Calculated properties

| Compound | Symmetry | System | Theory | Remark | Result |
|---|---|---|---|---|---|
| near-interface oxygen vacancy in the a-Al$_{2}$O$_{3}$/ZnO(11-20) stack | - | 5.6 Å into the ZnO from interface 2, at a site bonded to 4 Zn, Fermi level at the VBM of ZnO, against O2 molecules | HSE06 hybrid DFT | one site in one model; not checked against measurements | formation energy of the +2 charge state 0.64 eV; formation energy of the +1 charge state 2.56 eV; formation energy of the 0 charge state 3.94 eV |
| Al adatom on W(211) | - | - | transition-state theory on RPBE with PBEsol's prefactor | the same calculation in r2SCAN+rVV10 missed its lab check on barriers; the prefactor is assumed, and may be tenfold off | single-path rate of place exchange between adatom and surface atom at 25 °C 2.3e-24 s⁻¹; single-path rate of place exchange between adatom and surface atom at 100 °C 4.6e-17 s⁻¹; single-path rate of place exchange between adatom and surface atom at 250 °C 9.4e-09 s⁻¹; single-path rate of place exchange between adatom and surface atom at 400 °C 0.00038 s⁻¹ |
| gold (Au) | Fm-3m, cubic | Cl$_{\mathrm{i}}$ migration, highest saddle point along the three-dimensional migration path, Cl with 7 Au in its first coordination shell | r2SCAN meta-GGA | - | lower vibrational energy ħω of Cl perpendicular to the migration path (host atoms fixed) 31 meV; higher vibrational energy ħω of Cl perpendicular to the migration path (host atoms fixed) 31 meV |
| post-reaction complex of the abstraction Ga(CH$_{3}$)$_{3}$ + NH$_{2}$ → Ga(CH$_{2}$)(CH$_{3}$)$_{2}$ + NH$_{3}$ in the gas phase | - | 2S+1 = 2 | ωB97X-D3(BJ) | - | S − S(separated reactants) at 298 K and 1 bar -128.7 J/(mol K); r(Ga–N) for the extra bond linking the two reactants 2.19 Å; Ga-N Mayer bond order (extra bond between the reactants) 0.35; total Hirshfeld charge of the reactant 1 fragment -0.12 e; spin density summed over the first reactant's atoms 0.98 |
| hafnium metal (Hf) | P6$_{3}$/mmc, hexagonal | arsenic on a hafnium site at an I2-type (0001) stacking fault | r2SCAN meta-GGA | this method missed its lab check | change in fault energy per 1% of sites, estimated for a dilute random solid solution -28.7 mJ/m² |
| monoclinic hafnium dioxide | P2$_{1}$/c, monoclinic | Hf-site Ca next to O-site N, defect charge +3, O site with CN = 3, C1 point symmetry | PBEsol at r²SCAN's lattice | the structure may be metastable in r2SCAN | average distance between the defect N and its 2 neighbouring O atoms in a supercell of 96 lattice sites sampled at a single k-point 1.402 Å |
| 3-atom Sb cluster on TiN(111) capped by 1 ML NH occupying the N sites of the following layer | - | most stable structure located, not reacted with the substrate | r²SCAN+rVV10 | this method missed its lab check; a lower flat form between the capping groups may have been missed; an idealized termination | cluster binding energy per atom with respect to atoms in vacuum (> 0 if bound) 2.09 eV |
| gaseous Nb(CH3CH2O)Cl4 | - | - | ωB97X-D3(BJ) | - | μ$_{tot}$ 4.66 D |
| In$_{2}$O$_{3}$ (cubic, Ia-3) with a substitutional Tl content of 4.8×10²⁰/cm³ (1.56% of In lattice sites) | - | neutral dopants in a periodic cell, adjacent to 6 O, pure-host r2SCAN lattice, point group 2 at the site | r2SCAN meta-GGA | not checked against measurements; another form is close in energy, and other methods may prefer it | dopant-induced linear strain normalized to dopant density 1.45 Å3; calculated lattice-strain component of ΔE$_{g}$ upon doping -0.012 eV |
| hafnium zirconate (HfZrO$_{4}$) | Pc, monoclinic | Hf-site Ga next to an O vacancy defect, on the O sublattice with 2 Hf and 1 Zr neighbours, average bond length 2.11 Å, total magnetization 1 μB for q = +2 and 0 μB for q = +1 | DD-r²SCAN | - | configuration coordinate displacement ΔQ for the +2/+1 transition 3.49 amu^½ Å; largest shift in atomic position between the relaxed +2 and +1 charge states 0.28 Å |
| reaction Cu(hfac)(cod)(g) + 3/2 [Al(CH3)2Cl]2(g) + 10 H2(g) → CuAl(s) + 2 Al(CH3)3(g) + cod(g) + CH3CCH(g) + C2H4(g) + 3 HCl(g) + 2 H2O(g) + 6 HF(g) | - | cod: 1,5-cyclooctadiene, hfac: hexafluoroacetylacetonate | ωB97M(2) with measured sublimation enthalpies and rev-vdW-DF2's formation energy of the solid | the same calculation in ωB97M-V missed its lab check | ΔH$_{r}$ at 298 K 2.86 eV |
| F_O in amorphous Ga-Zn oxide (Ga:Zn = 5:1) | - | O site, pre-defect bonds 1.84/1.86 Å to Ga and 2.03 Å to Zn, E$_{F}$ = E$_{C}$, vs. ½F$_{2}$ and ½O$_{2}$ | r2SCAN meta-GGA | a learned potential made the glass; not checked against measurements; one site in one model; the ion has left its site, so it's more like an interstitial near a neutral vacancy | energy required to form the defect in charge state -1 0.21 eV |
| Si–Si scission by NH$_{2}$O⁻(aq) at SiH$_{2}$-Si in a Si(100) cluster model (edge site, H-terminated Si10 cage) | - | associative attack at 1 molar etchant, with 3 more water molecules included explicitly | ωB97M-V/SMD//B3LYP-D4 | this method missed its lab check | E$_{el}$(TS4, H transfer) − E$_{el}$(separated reactants) -6.4 kJ/mol; electronic energy of the product complex relative to the isolated reactants -108.7 kJ/mol |
| Si(100)-(2×1), with one Cl on each dimer atom | - | etch step Cl(g) → Cl (on its neighbour Si), with the surface's C-Si (the named bond) parted (the first reaction of Cl• near the C-Si dimer bond of (*Si)2(*SiCl)CCl; C in place of the reacting Si atom), 1.18 nm² cell | r²SCAN+rVV10 | the etchant has already bound at the start; the saddle may be that of another motion; without the halogen atom's spin-orbit coupling | change in zero-point energy from the separated reactants to the transition state 0.01 eV |
| gas-phase abstraction Mo((CH3)3CN)2Cl2 + OH → Mo(CH3C(CH2)(CH3)N)((CH3)3CN)Cl2 + H2O | - | - | transition-state theory with Eckart tunneling on ωB97M-V//ωB97X-D3(BJ) | not checked against measurements | log10(k$_{∞}$/cm³ molecule⁻¹ s⁻¹) at 100 °C -12.7; log10(k$_{∞}$/cm³ molecule⁻¹ s⁻¹) at 200 °C -12.8; log10(k$_{∞}$/cm³ molecule⁻¹ s⁻¹) at 300 °C -12.8; log10(k$_{∞}$/cm³ molecule⁻¹ s⁻¹) at 400 °C -12.8 |
| In vacancy near the interface of HfO$_{2}$ on an In-terminated InAs(001) surface | - | 0.2 Å deep in InAs from its bottom cation-terminated (001) interface with HfO$_{2}$ (interface 2), site with 2 As and 3 O nearest neighbors | HSE06 hybrid DFT | one site in one model; one charge is only metastable; includes a wider rearrangement of the stack; the defect moves or rebonds away from this site; not converged with the cell's size; this method missed its lab check; includes rebonding | configuration coordinate displacement ΔQ for the +1/-1 transition 64.7 amu^½ Å |